Computed values

At the DFT-LDA level, the cesium cadmium mercury chloride Cs$_2$CdHgCl$_6$ [Fm-3m, No. 225] shows a G$_{Hill}$ of 12.27 GPa, a Hill Young's modulus E$_H$ of 33.59 GPa, a Hill-averaged Poisson ratio of 0.369, a longitudinal sound speed in the polycrystalline material of 3.498 km s⁻¹, a polycrystalline transverse sound velocity of 1.596 km s⁻¹ and an elastic-constant Debye temperature T$_D$ of 177.9 K.

According to GGA-PBE, the point defect Te$_{i}^{0}$ in hafnium ditelluride (HfTe$_2$) [P-3m1, No. 164] (supercell size: 27 atoms, chemical potential limit: Hf-rich) (remark: doubtful: it includes the strain energy of another functional's geometry) has a formation enthalpy of 5.38 eV.

According to PET-MAD-S 1.6 (machine-learned potential), the W-Mo compound W$_3$Mo$_4$ [C2/m, No. 12] has a ΔE$_f$ of -0.01 eV atom⁻¹.

At the LAK level, the point defect Na$_{i}^{0}$ in sodium cadmium arsenide Na$_5$Cd$_2$As$_3$ [I4/mmm, No. 139] (30-atom supercell) shows a near-Fermi-level density of states (DOS, window half-width ≈ 0.4 eV) of 0.135 states/eV per atom.